Computed values

compound  symmetry  system  functional  Cr–Al nearest-neighbour bond length for charge +2 [Å]  Cr–As nearest-neighbour bond length for charge +1 [Å]
Al8SbAs7  F-43m  interstitial Cr, an ordered alloy  r²SCAN  2.68  2.54